First-principles data

## amorphous Si28B24N54C8H10 cell representing SiBCN with 8 at.% H, reaction Si-C + HBr → Si-Br + H-C of one molecule with one Si-C bond, at one 1.89 Å bond picked for a low transition state and as typical, with the attacked Si bonded to 2 N and 2 C, and the leaving C to 1 B and 3 Si at angles of 81°, 103° and 115° to the bond
PBE0-D3(BJ) on r²SCAN+rVV10 geometries results
remark: the same calculation in r2SCAN+rVV10 missed its lab check on reaction energies; the glass is a bond-switching model; other bonds change too; this glass's gap and easiest reactions may be those of defects; the molecule splits at another bond first
overall reaction energy from the free gas molecule and guest-free glass to the product (negative if downhill): -0.23 eV

## reaction MoH2Cp2* → MoH2(Cp)* + (Cp)* on Mo(321)
rev-vdW-DF2 results
remark: this method puts whole depositions too far uphill
reaction energy for separately adsorbed reactants and products: -1.69 eV

## metal–ligand bond scission in the adsorbed Rh(acac)3 precursor giving surface-bound Rh(acac)2 and acac species on Rh(211), acac: acetylacetonate
r²SCAN+rVV10//rev-vdW-DF2 results
remark: this method puts whole depositions too far uphill; the slab's lower magnetic state isn't used
reaction energy for separately adsorbed reactants and products: -2.59 eV

## CHOH* → HCO* + H* on Ru(0001)
rev-vdW-DF2 results
remark: not checked against measurements
reaction energy for separately adsorbed reactants and products: -0.62 eV

## the reaction CHCHCHCCHO* + O* → CHCHCHCCO* + OH* on Cu(111)
RPBE//rev-vdW-DF2 results
remark: not checked against measurements
reaction energy for separately adsorbed reactants and products: -0.09 eV

## SiOCH, modeled as methylated amorphous SiO2 with 2.8 Si-CH3 and 1.4 OH per nm², reaction [C4H12NSi]* + Ru(tmm)(CO)3 → [C4H12NSi]Ru(tmm)(CO)2* + CO (Ru(tmm)(CO)3 = tricarbonyl(trimethylenemethane)ruthenium) at a full inhibitor layer of bis(dimethylamino)dimethylsilane (bound by SiMe2(NMe2)2 + H* → SiC4H12N* + C2H7N; 0.7 per nm²), 1.45 nm² supercell
rev-vdW-DF2//r²SCAN+rVV10 results
remark: not checked against measurements; one patch of a glass that a learned potential made; the slab may have a lower form
adsorbed-product state energy with respect to the isolated reactants: 0.66 eV
net reaction energy with reactants and products at infinite separation: 0.83 eV

## bare MgO(100), etch step *OH + *OH → *O + H2O(g) (H2O forming from OH and a neighbouring OH; once the site has reacted with 2 HF), 1.41 nm² cell
rev-vdW-DF2//r²SCAN+rVV10 results
remark: not checked against measurements; the initial surface may have a lower form
energy of reaction to form the isolated products: 1.17 eV
reaction energy (to the adsorbed products, before desorption): -0.25 eV

## the reaction SiFI3* → SiI3* + F* on Si-terminated C49-TiSi2(021) (axes a < c < b)
optB88-vdW//rev-vdW-DF2 results
remark: not checked against measurements; the surface itself rearranges; an adsorbate has partly split
reaction energy for separately adsorbed reactants and products: -0.87 eV

## the reaction CHCO* → CHC* + O* on Ir(111)
rev-vdW-DF2 results
remark: not checked against measurements
reaction energy for separately adsorbed reactants and products: 0.66 eV

## bond cleavage in Si3H8* yielding SiH3SiH2* and SiH3* on a hexagonal MoSi2(10-11) surface terminated by Si atoms
rev-vdW-DF2 results
remark: not checked against measurements; a bond is so stretched that an adsorbate may be little more than its pieces
reaction energy for separately adsorbed reactants and products: -1.42 eV

## bare W(110), reaction HfCp(NMe2)3 → Hf(C5H5)(NMe2)2* + NMe2* (HfCp(NMe2)3 = (cyclopentadienyl)tris(dimethylamido)hafnium) at a full inhibitor layer of ethanol (bound by EtOH → C2H5O* + ½ H2; 6.7 per nm²), less one molecule per cell,, 1.48 nm² cell
optB88-vdW//r²SCAN+rVV10 results
remark: not checked against measurements; a product has no bond to the surface, and might desorb; the reference layer relaxed to a lower form
adsorbed-product state energy with respect to the isolated reactants: 1.27 eV

## reaction RhCp(CO)2* → Rh(cyclo[CCHCHCHCH])(CO)2* + H* on Si-terminated MnP-type RhSi(011) (axes b < a < c)
RPBE//rev-vdW-DF2 results
remark: this method puts whole depositions too far uphill
reaction energy for separately adsorbed reactants and products: -0.14 eV

## (100)-(2×1) Si0.5Ge0.5 with one Cl on each dimer atom, etch step (*Si)GeCl3 → *SiCl + GeCl2(g) (GeCl2 leaving; once the site has reacted with 2 Cl2), site with one Ge atom initially bonded to three Cl (2.17, 2.17, 2.17 Å) and one Si (2.52 Å), 1.22 nm² surface cell
HSE06-D3(BJ)//r²SCAN+rVV10 with a ωB97M-V cluster correction results
remark: not checked against measurements; includes the strain of a crowded layer; one random arrangement of the alloy
surface reaction energy before product desorption: -0.76 eV

## H-terminated Si(100)-(2×1), one H per dimer atom, etch step (*Si)2(*SiH)SiCl + Cl(g) → Si-Cl-Si, with the radical bridging the two atoms whose bond has parted (Cl• breaking the Si-Si dimer bond), 1.18 nm² surface cell
r²SCAN+rVV10 results
remark: not checked against measurements; the product isn't quite the equation's; without the halogen atom's spin-orbit coupling
ΔE (separated reactants → product, best site): -1.90 eV

## Al(CH3CH(CH2)CH3)2(Cp)* → Al(CH3CH(CH2)CH3)2* + (Cp)* on the Al/Co-terminated CoAl(110) surface
rev-vdW-DF2 results
remark: this method puts whole depositions too far uphill
reaction energy for separately adsorbed reactants and products: -0.09 eV

## COOH(a) → CO2(a) + H(a) on RhAl(110)-Al/Rh
optB88-vdW//rev-vdW-DF2 results
remark: not checked against measurements
reaction energy for separately adsorbed reactants and products: -0.09 eV

## the reaction Al(N(CH3)2)(C2H5)* → Al(N(CH3)2)* + C2H5* on Al-terminated γ-TiAl(110)
r²SCAN+rVV10//rev-vdW-DF2 results
remark: this method puts whole depositions too far uphill; the slab's lower magnetic state isn't used
reaction energy for separately adsorbed reactants and products: 0.92 eV

## the reaction SiICH3* → CH3* + SiI* on Si-terminated NbSi2(10-12)
RPBE//rev-vdW-DF2 results
remark: not checked against measurements; a pose with a barely broken bond is lower
reaction energy for separately adsorbed reactants and products: -0.50 eV

## reaction Ti(CH3CH(CH3)O)(NH)* → Ti(CH3CH(CH3)O)* + NH* on N/Ti-terminated TiN(100)
r²SCAN+rVV10//rev-vdW-DF2 results
remark: this method puts whole depositions too far uphill
reaction energy for separately adsorbed reactants and products: 2.37 eV

## CH3NH(a) → CH2NH(a) + H(a) on Al3Sc(111)-Al/Sc
optB88-vdW//rev-vdW-DF2 results
remark: not checked against measurements
reaction energy for separately adsorbed reactants and products: -0.12 eV

## Mo(OH)Cl2* → MoCl2* + OH* on the Mo/N-terminated β-Mo2N(001) surface
rev-vdW-DF2 results
remark: this method puts whole depositions too far uphill
reaction energy for separately adsorbed reactants and products: 0.22 eV

## surface reaction N2(ads) → 2 N(ads) on Si-terminated WSi2(112) (tetragonal phase)
RPBE//rev-vdW-DF2 results
remark: not checked against measurements
reaction energy for separately adsorbed reactants and products: -1.14 eV

## hydroxylated monoclinic-phase HfO2 (001), bridging OH site density 7.6 per nm², reaction O-H* + Si2Cl6 → O-Si(SiCl3)Cl2* + HCl (first ligand exchange; SiCl3 = trichlorosilyl), 1.06 nm² surface cell
r²SCAN+rVV10 results
remark: not checked against measurements; other bonds change too
net reaction energy including product desorption, from separated reactants to separated products: -1.67 eV
ΔE_rxn from the separated reactants to the adsorbed products, prior to desorption: -1.82 eV
product desorption energy: 0.15 eV

## otherwise H-covered 4H-SiC(0001), reaction CH3* + H* → CH2* + H2(g) (elimination from an adsorbed fragment; the group's H leaves with the other site's H, and its C atom bonds to that site) at two neighbouring top atoms (Si-CH3 and Si-H), 0.98 nm² cell
HSE06-D3(BJ)//r²SCAN+rVV10 with a CCSD(T) cluster correction results
remark: not checked against measurements
reaction energy ΔE with the products at infinite separation: 2.75 eV
reaction energy (to the adsorbed products, before desorption): 2.70 eV
gaseous product desorption energy: 0.06 eV